DFT results

At the DFT-PBEsol level, KCuBi2O2Se2 (#115) (remark: without LO-TO splitting) shows a top zone-centre optical mode of 397 cm^-1. At the PET-OMat-S (machine-learned potential) level, HfZrNbN3 (P3m1) (remark: without LO-TO splitting) shows a top zone-centre optical mode of 520 cm^-1. According to DFT-PBEsol, Ni3Au3Ga2 (#47) (remark: without LO-TO splitting) has a top zone-centre optical mode of 231 cm^-1. According to PET-MAD-S 1.6 (machine-learned potential), Zr2GeP3 (#115) (remark: without LO-TO splitting) has a top zone-centre optical mode of 311 cm^-1. According to PET-OMAD-S (machine-learned potential), BeHgZn3Te5 (#44) (remark: without LO-TO splitting) has a top zone-centre optical mode of 452 cm^-1. According to DFT-PBEsol, W3MoO12 (#25) (remark: without LO-TO splitting) has a top zone-centre optical mode of 1027 cm^-1. At the DFT-PBEsol level, YRh2GaSi (#129) (remark: without LO-TO splitting) shows a top zone-centre optical mode of 435 cm^-1. At the SevenNet-0+D3(BJ) (machine-learned potential) level, LaLu2TaO7 (#63) (remark: without LO-TO splitting) shows a top zone-centre optical mode of 815 cm^-1. According to PET-OMat-S+D3(BJ) (machine-learned potential), Tl2GaAl2N5 (#119) (remark: without LO-TO splitting) has a top zone-centre optical mode of 696 cm^-1. At the PET-OMAD-S (machine-learned potential) level, La2PdCu (P4/mmm) (remark: without LO-TO splitting) shows a top zone-centre optical mode of 113 cm^-1. According to DFT-PBEsol, Au4CoGa (#65) (remark: without LO-TO splitting) has a top zone-centre optical mode of 198 cm^-1. At the DFT-PBEsol level, HfZr7C4P (#160) (remark: without LO-TO splitting) shows a top zone-centre optical mode of 598 cm^-1.